zirconium carbide (ZrC) (space group Fm-3m, No. 225), lattice fixed to that of NbC by DFT-PBEsol → mean NN distance 2.224 Å, mean distance between the zirconium site and the 6 closest atoms 2.224 Å
tetragonal MoSi₂, +1.5% biaxial strain in (110), no Poisson relaxation by DFT-PBE → mean NN distance 2.625 Å, d_min(Mo–first shell) 2.625 Å, maximum first-shell bond length around molybdenum 2.681 Å
cubic BaZrO₃, +2% biaxial strain in (111), no Poisson relaxation by DFT-PBE → mean NN distance 2.316 Å, d_min(O–first shell) 2.142 Å, maximum first-shell bond length around oxygen 2.142 Å
FeB-type HfSi (space group Pnma), +1.5% biaxial strain in the (001) plane, other dimensions held by DFT-PBEsol → mean NN distance 2.593 Å, d_min(Si–first shell) 2.485 Å, maximum first-shell bond length around silicon 2.898 Å
zirconium tantalum cobalt silicide (ZrTaCoSi₂) (space group I-4m2, No. 119), -3% biaxial strain in (001), no Poisson relaxation by DFT-PBE → mean NN distance 2.465 Å, d_min(Co–first shell) 2.457 Å, maximum first-shell bond length around cobalt 2.614 Å
ScGaAl2N4 (space group Cm), +2.4% biaxial strain in the (010) plane, other dimensions held by DFT-PBE → mean NN distance 1.964 Å, d_min(Ga–first shell) 1.976 Å, maximum first-shell bond length around gallium 2.086 Å
GeSiO₄ (space group Cmmm, No. 65), lattice fixed to that of HfSiO₄ by DFT-PBE → mean NN distance 1.912 Å, mean distance between the germanium site and the 6 closest atoms 2.004 Å
titanium niobium nitride (Ti₇NbN₈) (space group C2/m, No. 12), ε = +2% along [100], all other strain components zero by DFT-PBEsol → mean NN distance 2.115 Å, d_min(N–first shell) 2.096 Å, maximum first-shell bond length around nitrogen 2.178 Å
tungsten hafnium iridium oxide (WHfIr₂O₈) (space group Pmmm, No. 47), lattice fixed to that of WRuIr₂O₈ by DFT-PBE → mean NN distance 1.977 Å, mean distance between the hafnium site and the 6 closest atoms 2.034 Å
Mg2AuCu3 (space group R-3m), +1.5% biaxial strain in the (0001) plane, other dimensions held by DFT-PBE → mean NN distance 2.701 Å, d_min(Au–first shell) 2.625 Å, maximum first-shell bond length around gold 2.985 Å
copper bismuth sulfide (Cu₃BiS₃) (space group P2₁2₁2₁, No. 19), -3.6% biaxial strain in (100), no Poisson relaxation by DFT-PBE → mean NN distance 2.296 Å, d_min(S–first shell) 2.238 Å, maximum first-shell bond length around sulfur 2.620 Å
Sn₃Ge₄Si₅ (space group P3m1, No. 156), -1.5% biaxial strain in (0001), no Poisson relaxation by DFT-PBEsol → mean NN distance 2.443 Å, d_min(Si–first shell) 2.358 Å, maximum first-shell bond length around silicon 2.513 Å
TaNbAs₂O₁₀ (space group Pm, No. 6), lattice fixed to that of TaNbV₂O₁₀ by DFT-PBEsol → mean NN distance 1.843 Å, average As-site bond length (first coordination sphere) 1.837 Å
Ag-Au-Sn compound Ag₃Au₃Sn₂ (space group R-3m, No. 166), lattice fixed to that of Ag₃Cu₃Sn₂ by DFT-PBE → mean NN distance 2.791 Å, mean distance between the gold site and the 8 closest atoms 2.801 Å
Ag-Cu-Sn compound Ag₃Cu₃Sn₂ (space group Pmm2, No. 25), +2% biaxial strain in (001), no Poisson relaxation by DFT-r2SCAN → mean NN distance 2.774 Å, d_min(Sn–first shell) 2.797 Å, maximum first-shell bond length around tin 3.142 Å
K₂Hg₂PSb (space group P-6m2, No. 187), lattice fixed to that of K₂Hg₂AsSb by DFT-PBEsol → mean NN distance 2.998 Å, mean distance between the phosphorus site and the 3 closest atoms 2.704 Å
nickel platinum silicide (NiPt₃Si₄) (space group Pm, No. 6), +2.4% biaxial strain in (001), no Poisson relaxation by DFT-PBE → mean NN distance 2.410 Å, d_min(Ni–first shell) 2.388 Å, maximum first-shell bond length around nickel 2.919 Å
platinum palladium nickel silicide (PtPd₃Ni₂Si₃) (space group Amm2, No. 38), ε = +2% along [001], all other strain components zero by DFT-PBEsol → mean NN distance 2.369 Å, d_min(Pt–first shell) 2.386 Å, maximum first-shell bond length around platinum 2.456 Å
Nb₂Cr₂CN (space group P4mm, No. 99), -2.25% biaxial strain in (001), no Poisson relaxation by DFT-r2SCAN → mean NN distance 2.062 Å, d_min(N–first shell) 2.016 Å, maximum first-shell bond length around nitrogen 2.308 Å
strontium mercury hydride (Sr₂HgH₆) (space group I4/mmm, No. 139), lattice fixed to that of Ba₂HgH₆ by DFT-r2SCAN → mean NN distance 2.233 Å, mean distance between the strontium site and the 4 closest atoms 2.593 Å
LaCoO₂Se (space group Pmm2, No. 25), lattice fixed to that of LaCoO₂S by DFT-PBE → mean NN distance 2.080 Å, mean distance between the selenium site and the 2 closest atoms 2.272 Å
TeI, ultrathin sheet, biaxially strained in plane by -1.5% by DFT-PBEsol → mean NN distance 2.894 Å, z_max − z_min of the atomic positions 4.648 Å, d_min(I–first shell) 2.778 Å, maximum first-shell bond length around iodine 3.466 Å
chromium nitride (CrN) (space group I4/mmm, No. 139), [100], [001] shear strain component = +1.2% by DFT-PBEsol → mean NN distance 2.031 Å, d_min(N–first shell) 2.031 Å, maximum first-shell bond length around nitrogen 2.039 Å
Zr4CAs4 (space group I4/mmm), +4.5% biaxial strain in the (001) plane, other dimensions held by DFT-PBEsol → mean NN distance 2.585 Å, d_min(Zr–first shell) 2.424 Å, maximum first-shell bond length around zirconium 2.695 Å
gallium aluminum tin oxide (Ga₂Al₂SnO₈) (space group C2/m, No. 12), ε = +3% along [001], all other strain components zero by DFT-PBE → mean NN distance 1.907 Å, d_min(Sn–first shell) 2.083 Å, maximum first-shell bond length around tin 2.104 Å
strontium copper tin oxide (SrCuSnO₄) (space group I4mm, No. 107), lattice fixed to that of CaCuSnO₄ by DFT-PBEsol → mean NN distance 2.044 Å, mean distance between the strontium site and the 4 closest atoms 2.380 Å
tantalum niobium oxide (TaNbO₅) (space group Pm, No. 6), +2.4% biaxial strain in (010), no Poisson relaxation by DFT-PBE → mean NN distance 1.934 Å, d_min(Ta–first shell) 1.946 Å, maximum first-shell bond length around tantalum 2.211 Å
yttrium scandium indium nitride (YSc₂InN₄) (space group I4/mmm, No. 139), ε = -2.4% along [110], all other strain components zero by DFT-PBE → mean NN distance 2.315 Å, d_min(Y–first shell) 2.315 Å, maximum first-shell bond length around yttrium 2.321 Å
BiSbSeTe₂ (space group P2₁/m, No. 11), +2.4% biaxial strain in (010), no Poisson relaxation by PBE+D3(BJ) → mean NN distance 2.902 Å, d_min(Sb–first shell) 2.711 Å, maximum first-shell bond length around antimony 3.321 Å
Ga₂PbGeI₂, ultrathin sheet by DFT-PBE → mean NN distance 2.904 Å, z_max − z_min of the atomic positions 8.985 Å, lattice parameter along the a axis 4.111 Å, mean distance between the gallium site and the 6 closest atoms 2.999 Å
Mo₄SSeTe₆, ultrathin sheet, biaxially strained in plane by +1.5% by DFT-PBEsol → mean NN distance 2.617 Å, z_max − z_min of the atomic positions 10.31 Å, d_min(Te–first shell) 2.675 Å, maximum first-shell bond length around tellurium 2.829 Å
tin arsenide (SnAs) (space group Fm-3m, No. 225), lattice fixed to that of SnSb by DFT-r2SCAN → mean NN distance 3.071 Å, mean distance between the arsenic site and the 6 closest atoms 3.071 Å